Calculated properties

With r2SCAN with semicore states, we obtain for a Zn atom (bonded to 4 O at 1.86 to 2.10 Å) in a-InGaZnO<sub>4</sub> obtained at a quenching rate of 3 K ps⁻¹ (quenched sample no. 8, free of defects) (remark: such values missed their lab check; a learned potential made the glass) a nuclear quadrupole coupling constant C_Q of ⁶⁷Zn of -30.8 MHz.